DFT results

At the r²SCAN + one-dimensional multiphonon theory with HSE06 coupling level, the point defect N_Ga in hexagonal gallium mononitride (net spin 1 μB at charge -1 and 2 μB at charge -2) (remark: the spin is unsure; such values missed their lab check badly, and real capture can be far faster) shows a direct multiphonon capture cross-section at 300 K (electron capture at charge -1) of 9.5e-20 cm².